Computed values

Compound, Symmetry, Case, expt., Functional, Remark, Result
ferroelectric LiTaO3, R3c, "+4.5% biaxial strain in the (0001) plane, other dimensions held", unstrained LiTaO3 (R3c): smallest direct gap 4.9 eV (298 K), HSE06 hybrid DFT, -, calculated minimum vertical band gap 5.093 eV
B2Ga2Al3As7, R3m, -, -, PET-MAD-S 1.6 (machine-learned potential), -, G_VRH 50.89 GPa; Young's modulus E in the Hill approximation 125.6 GPa; elastic constant C11 144.1 GPa; elastic constant C12 44.45 GPa; elastic constant C13 36.88 GPa; elastic constant C33 187.2 GPa
LiTlHfF6 (lithium thallium hafnium fluoride), P312, -, -, PET-OMat-S (machine-learned potential), -, G_VRH 9.53 GPa; Young's modulus E in the Hill approximation 25.37 GPa; elastic constant C11 44.14 GPa; elastic constant C12 21.68 GPa; elastic constant C13 16.30 GPa; elastic constant C33 32.00 GPa
InAuAs2 (indium gold arsenide), P2/m, -, -, PET-OMat-S (machine-learned potential), -, frequency of the lowest Γ-point optical mode (negative values denote imaginary frequencies) 59.54 cm⁻¹
VTa4HfC6, P-3m1, -, -, HISS, -, calculated band gap E_g 0.00 eV
Cs2Pb2O3, R-3m, -, -, r2SCAN meta-GGA, without LO-TO splitting, maximum zone-center phonon frequency (no LO-TO splitting) 624 cm⁻¹
Ge3As4, Fd-3m, -, -, DFT-LDA, -, formation energy 0.23 eV per atom
Sr3OTe2, P-3m1, -, -, SevenNet-0 (machine-learned potential), -, volume per atom 30.1 Å^3/atom
CaCuB (calcium copper boride), P-6m2, -, -, PET-OMat-S (machine-learned potential), -, volume per atom 16.1 Å^3/atom
TiIr2 intermetallic, Cmmm, -, -, HSE06 hybrid DFT, -, calculated band gap E_g 0.00 eV
Ru4S3OCl4, P3m1, -, -, rVV10, -, frequency of the lowest Γ-point optical mode (negative values denote imaginary frequencies) 41.58 cm⁻¹
RbRhTe2 (rubidium rhodium telluride), R-3m, -, -, DFT-LDA, -, calculated band gap E_g 0.46 eV
SrCaAuSb, F-43m, -0.75% uniaxial strain along [100], -, r2SCAN meta-GGA, -, strain energy 0.250 meV atom⁻¹; stress along the uniaxial loading direction (positive for tension) -0.375 GPa
2H-CuYO2, P6_3/mmc, -, -, DFT (PBEsol), without LO-TO splitting, maximum zone-center phonon frequency (no LO-TO splitting) 730 cm⁻¹
Hg3Zn4Te7 (mercury zinc telluride), I-4m2, -, -, Stillinger-Weber (force field), -, volume per atom 30.6 Å^3/atom
RhBaSiO6, P312, -, -, DFT (PBEsol), doubtful, elastic constant C44 34.55 GPa; isotropic Poisson ratio (VRH) 0.347; aggregate compressional wave velocity V_P 5.633 km/s; v_t (polycrystal) 2.725 km/s; θ_D from elastic constants 382.6 K
ordered Ga0.4Al0.6N, Imm2, -, -, rMGGAC, "doubtful: the run may have ended in a false, metastable or unconverged electronic or spin state", average electron effective mass 0.38 mₑ
CsMgSb (cesium magnesium antimonide), P4/nmm, -, -, PET-OMat-S+D3(BJ) (machine-learned potential), without LO-TO splitting, maximum zone-center phonon frequency (no LO-TO splitting) 254 cm⁻¹
magnesium metasilicate post-perovskite, Cmcm, uniaxial strain ∥ [010]: +2%, "unstrained MgSiO3 (enstatite, Pbca): band gap 8.8 eV (300 K, normal-incidence specular reflectance)", SCAN+rVV10, -, calculated band gap E_g 5.84 eV
ErSF, P4/nmm, -, -, PBEsol+U, not the ground state, net magnetic moment μ 1.00 μ_B/atom
Cu4Zr2SiGe3, Amm2, -, -, DFT (PBEsol), doubtful: it relaxed to a cell whose proportions differ from the given one's by over 8%, aggregate compressional wave velocity V_P 5.239 km/s; v_t (polycrystal) 2.561 km/s; θ_D from elastic constants 348.4 K
NaBTiO4, I-4, -, -, DD-r²SCANH, -, calculated band gap E_g 7.49 eV
AlNbO4, F-43m, -, -, BLYP, -, isotropic Poisson ratio (VRH) 0.391; aggregate compressional wave velocity V_P 7.510 km/s; v_t (polycrystal) 3.173 km/s; θ_D from elastic constants 367.9 K
SrMgZn2Al2 intermetallic, P-3m1, -, -, r2SCAN meta-GGA, -, formation energy -0.21 eV per atom